DFT (r2SCAN) predicts that an O atom (bonded to 2 In and 2 Ga; 3.29 Å from the defect) at an O vacancy holding one H (charge -1; as H on metal; the missing O was bonded to 1 In, 1 Ga and 2 Zn; nearest metals Ga at 1.7 Å, Zn at 1.9 Å, In at 2.1 Å, Zn at 2.2 Å and Zn at 3.4 Å) in a-InGaZnO₄ obtained at a quenching rate of 270 K ps⁻¹ (remark: such values missed their lab check; a learned potential made the glass; metals trap two of the electrons, and in HSE06 such forms are almost never as stable as charge +1) has a ¹⁷O quadrupolar coupling constant C_Q of 2.57 MHz and an EFG asymmetry parameter η of 0.71. r²SCAN+rVV10 gives a single platinum adatom at the B-type step edge, with its triangular microfacet, on hafnium (0001) (remark: this method missed its lab check on barriers; the slab's magnetism may be an artefact) an energy barrier for adatom hops across the upper terrace of 0.297 eV, a diffusion barrier for hopping along the lower step edge of 0.267 eV, a step-down diffusion barrier via the hopping mechanism, relative to the upper-edge site of 1.551 eV, an Ehrlich–Schwöbel barrier via hopping (saddle-point energy at the step minus that on the terrace) of 1.139 eV, an interlayer diffusion barrier by the exchange (push-out) mechanism, from the upper step edge of 0.751 eV and an Ehrlich–Schwoebel barrier for exchange (step-descent saddle energy minus terrace saddle energy) of 0.340 eV. r²SCAN+rVV10//rev-vdW-DF2 gives the reaction ZrCpCl3* + AlI3* → ZrCpCl2* + AlClI3* on Al-terminated D023-ZrAl3(110) (remark: this method puts whole depositions too far uphill) a ΔE_r (each adsorbed species calculated separately) of 0.58 eV. DFT (PBEsol) predicts that polar orthorhombic Hf₀.₂₅Zr₀.₇₅O₂ (space group 29) with cation-site Al at 12.5% and compensating O vacancies on 3.12% of the O sublattice (zero stress, one Zr₂₁Hf₇Al₄O₆₂ special quasirandom structure (SQS)) (remark: not checked against measurements; a more distorted form of the stress-free polar phase is lower) has a Hill-averaged bulk modulus of 165 GPa and an isotropic aggregate shear modulus, (G_V + G_R)/2 of 74 GPa. HSE06-D3//r²SCAN+rVV10 predicts that O₃ adsorbed on chlorinated α-Al₂O₃(0001) bearing 5.1 terminal Cl and 5.1 bridging OH per nm² (not dissociated, surface concentration 0.73E14 cm-2) (remark: not checked against measurements) has a ΔE_ads (negative means binding) of -0.26 eV. LAK + Landauer transport gives Cl at the Σ3 (111)[1-10] symmetric tilt grain boundary in bcc W (interstitial, 5.75 solute atoms per nm²) (remark: the same calculation in r2SCAN missed its lab check on pure metals' clean boundaries; the functionals differ widely on the added resistance; may not be converged) a solute-induced increase in specific grain boundary resistance of 0.15 fΩ m², a resistance–area product (RA) of 1.82 fΩ m², a mean electron reflection probability of 57.3 % and an areal Landauer conductance of 0.3147 ×10¹⁵ S/m². HSE06 on r²SCAN geometries predicts that 3C-SiC (F-43m) at a substitutional Se doping level of 7.6×10²⁰/cm³ (1.56% of C sites) (periodic dopants in charge state q = 0, undoped lattice parameters from r2SCAN, w/o SOC) (remark: this method missed its lab check) has an electron optical effective mass of 0.352 m_0 and an unscreened plasma energy ħω_p of 2.43 eV. DFT (r2SCAN) gives the P(Ge)-Al(Ge) complex in α-quartz germanium oxide (charge 0, C1 symmetry, local vibrational mode: the 12th highest of 12, in a phonon gap) (remark: may lie within the host's longitudinal optical band) a fractional contribution to the kinetic energy of the mode from one oxygen atom located 1.74 Å from the defect aluminum of 0.13, a fractional contribution to the kinetic energy of the mode from one oxygen atom located 1.50 Å from the defect phosphorus of 0.13, a mode kinetic energy fraction on the defect Al of 0.11, a mode kinetic energy fraction on O at 1.73 Å from the defect Al atom (higher value of 2 such neighbors) of 0.09, a fractional contribution to the kinetic energy of the mode from one oxygen atom located 1.56 Å from the defect phosphorus of 0.07 and a mode kinetic energy fraction on O at 1.73 Å from the defect Al atom (lower value of 2 such neighbors) of 0.04. ωB97X-D3(BJ) predicts that the gas-phase reaction CoCp(CO)2 + SiF(OSiH3)3 → CoF(CO)2 + Si(OSiH3)3(cyclo[CHCHCHCHCH]) (second reactant: a molecular model of a fluoride; surface modeled: silica) (remark: another of the model's groups binds in the highest saddle, which may lie too low) has an entropy of the transition state of step 1 in the 2-step triplet path relative to the isolated reactants at 298 K and 1 bar of -208.1 J/(mol K) and a ZPE contribution to the activation enthalpy ΔH‡ relative to separated reactants, triplet path, step 1 of 2 of -5.2 kJ mol⁻¹. r²SCAN molecular dynamics gives the recoil ejection of OSiF2(OH) from the surface of rearranged amorphous SiO₂ with free OH, then modified by adding 5.5 HF per nm² (14.4 eV of recoil energy imparted along the outward normal to the entire OSiF₂(OH) moiety, attached via 1 O–Si bond with its O lying 2.54 Å beneath the topmost atom, 1.45 nm² simulation cell, 0 K, single run) (remark: a learned potential made the glass) a magnetic moment enclosed by the atom-centred spheres of the OSiF₂(OH) at a simulation time of 10.3 fs of 0.00 μ_B, a magnetic moment enclosed by the atom-centred spheres of the OSiF₂(OH) at a simulation time of 20.8 fs of 0.00 μ_B, a magnetic moment enclosed by the atom-centred spheres of the OSiF₂(OH) at a simulation time of 34.3 fs of 0.00 μ_B, a magnetic moment enclosed by the atom-centred spheres of the OSiF₂(OH) at a simulation time of 49.3 fs of 0.00 μ_B, a magnetic moment enclosed by the atom-centred spheres of the OSiF₂(OH) at a simulation time of 71.8 fs of 0.42 μ_B and a magnetic moment enclosed by the atom-centred spheres of the OSiF₂(OH) at a simulation time of 101.8 fs of 0.79 μ_B. r²SCAN on HSE06 geometries gives Sn on Hf's site next to Sn on Hf's site in monoclinic HfO2 in P21/c (charge +1, spin 1/2, about C1 symmetry, nucleus: O with 1 Sn at 2.17 Å and 2 Hf at 2.18 to 2.24 Å, with the most spin) a ¹⁷O C_Q of -9.17 MHz and a Voronoi atomic spin population ρ of 0.610 electrons. PBEsol ΔSCF on r²SCAN+rVV10 geometries predicts that a C atom (in C6H18N3Ti; bonded to 3 H and N; one of 6 alike) of the adsorbed product of the step O-H* + Ti(NMe2)4 → O-Ti(NMe2)3* + HNMe2 on 4H-SiC(0001) with a monolayer of OH (one on each top Si site) (adsorption density 1.02 nm⁻²) (remark: not checked against measurements; an idealized termination; the product may have lower forms) has a C 1s core-level shift vs. C bonded to 3 H and N in gas-phase Ti(NMe2)4, averaged over 8 such atoms of -0.38 eV. hybrid DFT (HSE06) predicts that Se on O's site in monoclinic ZrO2 in P21/c (charge +3, spin 1/2, on the O site with 3 Zr at a mean 2.09 Å, about C1 symmetry, nucleus: Zr with 7 O at 2.03 to 2.30 Å and 1 Se at 3.54 Å, 3.54 Å from the atom with the most spin) (remark: this charge is never the stable one; the isotropic part is numerically unsure by about 3 MHz; the isotropic part lacks core polarization) has a smallest-magnitude principal value of the ⁹¹Zr hyperfine tensor of -2.86 MHz, a ⁹¹Zr hyperfine interaction tensor eigenvalue of second-largest magnitude of -3.36 MHz and an A(⁹¹Zr) principal value (largest in magnitude) of -7.26 MHz. ωB97M-V//ωB97X-D3(BJ) predicts that the gas-phase ion-pair formation e⁻ + NbCl5(NHMe2) → NbCl5⁻ + HNMe2⁺ + e⁻ (remark: not checked against measurements) has an E_th (thermochemical, 0 K) of 6.00 eV. rev-vdW-DF2 predicts that SiH₃Cl on the Si-terminated CoSi₂(111) surface bearing 0.7 1,4-diisopropyl-1,4-diazabutadiene ligands per nm² (1.49 nm² cell, iPr-dad: 1,4-diisopropyl-1,4-diazabutadiene) (remark: this method missed its lab check on clean surfaces; the clean surface's cell may differ in width) has a weakening of adsorption relative to the clean surface (positive if weaker) of -0.10 eV. harmonic transition-state theory on r²SCAN+rVV10//rev-vdW-DF2 predicts that the reaction CH2CHCH2* → CH2CHCH* + H* on Al/Ir-terminated IrAl(110) precovered with 3.9 Al per nm² (1.02 nm² cell) (remark: the same calculation in rev-vdW-DF2 missed its lab check on clean surfaces' barriers; the barrier may be too high, as the path starts above the reactants' lowest state) has a log10 of the forward rate constant in s⁻¹ at 200 °C of 2.0, a log10 of the forward rate constant in s⁻¹ at 300 °C of 3.8, a log10 of the forward rate constant in s⁻¹ at 400 °C of 5.1 and a log10 k_b (s⁻¹ per site, unit coverages) at 300 °C of 0.4.